gas-phase dissociation Ti(OMe)3 → Ti(OMe)2 + OCH3; ωB97M-V//ωB97X-D3(BJ) (remark: not checked against measurements); bond strength (BDE, 0 K) 4.54 eV
Σ7 (21-30)[0001] symmetric tilt grain boundary in hcp Re; r²SCAN + Landauer transport (remark: this method missed its lab check); specific resistance 1.07 fΩ m²; mean electron reflectivity 54.5 %; Landauer conductance divided by cross-sectional area 0.5068 ×10¹⁵ S/m²
lanthanum- and fluorine-doped TiO₂ anatase (2 La in place of titanium and 2 F in place of oxygen in 8 formula units), most stable ordering identified (P-1), optimized at zero stress, undistorted anatase axes labeled so that a ≤ b, single-domain state at 0 K and fixed strain; DFT (LDA) (remark: the same calculation in r2SCAN+rVV10 missed its lab check; the anatase cell is partly reconstructed); large-signal permittivity along b over ±1 MV/cm 54.5; P(1 MV/cm) − P(0) along b 4.74 μC cm⁻²; energy storage density at 1 MV/cm along b 2.33 J/cm³
C absorbed interstitially just under the Si-terminated (111) surface of TiSi₂ (C54), axes a < b < c, 1.5 C atoms/nm², most stable site 2.15 to 4.3 Å deep; rev-vdW-DF2 (remark: this method missed its lab check on pure metals; the clean surface is partly reconstructed; reference state: a host atom moved far off its site); relative energy (on-surface carbon taken as zero) 1.40 eV
a free-standing (111) film of 3 cation layers cut from polar orthorhombic (Pca21) HfO2, polar axis c, with 4 × (O replaced by 2 F) on each face per 45 Å² cell, faces named by its polarization as cut; r²SCAN+rVV10 (remark: not checked against measurements; the film left that phase as it relaxed, and what it became depends on the search; the k-mesh can miss a band edge); ionization potential E_vac − E_VBM at the positively polarized surface 9.09 eV; E_vac − E_VBM at the negative polar surface 8.67 eV; electron affinity of the positive polar surface 4.11 eV; electron affinity of the negative polar surface 3.69 eV; calculated Eg (counting any surface states) 5.0 eV
extra Al atom in low-density amorphous SiO₂, net charge 0, mean of the cells; DFT-r2SCAN (remark: the glass is a bond-switching model); Bader charge of Al at the highest-energy point of the migration path 0.83 e; net spin moment at the transition state of migration 1 Bohr magnetons; nearest-neighbor distance of Al at the transition state of migration 1.90 angstrom; host strain energy at the saddle point of the hop 3.42 eV
half-Heusler MgNiBi in F-43m, r2SCAN structure; PBEsol + Boltzmann transport with a constant mean free path (remark: the same calculation in r2SCAN missed its lab check); apparent carrier density 1/(e·abs(⟨RH⟩)) at 295 K 3.12 ×10²² cm⁻³; Hall mobility at 295 K divided by the mean free path in nm 1.75 cm2/V·s
(0001) face of graphite, one impact of a neutral 42 eV Ar atom, incident along the normal, aimed at a point 0.1 Å from the middle of the widest gap between the top atoms, on a line that passes 1.32 Å from C at the top and 1.36 Å from C at the top, slab at 0 K, at the moment of the greatest force on the projectile; r²SCAN molecular dynamics (remark: the total energy wasn't well conserved; one trajectory, not a mean); instantaneous projectile kinetic energy 16.68 eV
gas-phase dissociation Te(iPr)F⁺ → Te(iPr)⁺ + F; ωB97M-V//ωB97X-D3(BJ) (remark: not checked against measurements); E_diss at 0 K 3.48 eV
rock-salt GaN with 12.5% of the cations replaced by Mg and 4.17% of the N atoms removed for charge neutrality, 0 GPa, Ga₄₂Mg₆N₄₆ quasirandom supercell, single configuration; r²SCAN+rVV10 (remark: not checked against measurements); a 4.239 angstrom
the reaction Ir(acac)(CO)2* + H* → Ir(CO)2* + Hacac* on Al/Ir-terminated IrAl(110), Hacac: acetylacetone (enol), acac: acetylacetonate; optB88-vdW//rev-vdW-DF2 (remark: this method puts whole depositions too far uphill); energy of reaction with all species adsorbed separately 0.00 eV
tantalum-doped 2H-MoTe₂ (P63/mmc) at a doping concentration of 1.6×10²¹ cm⁻³ (12.5% of Mo sites), layered crystal in bulk form, neutral dopant superlattice, r2SCAN+rVV10 cell parameters of the undoped host, SOC excluded; LAK on r²SCAN+rVV10 geometries (remark: the same calculation in HSE06 missed its lab check); calculated band-gap change ΔEg for jellium hole doping of the pure host to the same carrier concentration -0.002 eV
reaction Al(MeCp)(CH3)2* → Al(CH3)2* + (MeCp)* on Al3Sc(111); non-spin-polarized r²SCAN+rVV10//rev-vdW-DF2 in VASP (remark: the same calculation in rev-vdW-DF2 missed its lab check; these minima needn't be the lowest); forward activation energy from the local minimum immediately preceding the transition state 0.076 eV; reverse activation barrier from the local minimum immediately after the transition state 0.878 eV
amorphous InGaZnO₄ generated with a cooling rate of 270 K/ps, O atom (bonded to 1 In, 2 Ga and 1 Zn; 3.56 Å from the defect) at an O vacancy holding two H (charge +2; as one H on metal and a hydroxyl; the missing O was bonded to 1 In, 1 Ga and 2 Zn; nearest metals Ga at 1.8 Å, In at 2.1 Å, Zn at 2.4 Å, Zn at 2.5 Å and In at 3.5 Å); DFT-r2SCAN (remark: such values missed their lab check; a learned potential made the glass); ¹⁷O C_Q 4.63 MHz; ηQ 0.34
bare Ge(100), with buckled dimers (p(2×2)), Ge2H6 adsorbed, 1.28 nm² cell; transition-state theory on optB88-vdW//r²SCAN+rVV10 (remark: not checked against measurements); Arrhenius desorption activation energy of the intact molecule at 250 °C 0.51 eV; base-10 logarithm of the rate constant for desorption of the intact molecule in s⁻¹ at 150 °C 9.8; base-10 logarithm of the rate constant for desorption of the intact molecule in s⁻¹ at 250 °C 11.0; base-10 logarithm of the rate constant for desorption of the intact molecule in s⁻¹ at 350 °C 11.8; base-10 logarithm of the rate constant for desorption of the intact molecule in s⁻¹ at 450 °C 12.3
gas-phase dissociation Co(NH2)(chd) → Co(NH2) + chd, chd: 1,3-cyclohexadiene; r²SCAN-D4//ωB97X-D3(BJ) (remark: not checked against measurements; a ground state's spin is unsure); bond strength (BDE, 0 K) 2.27 eV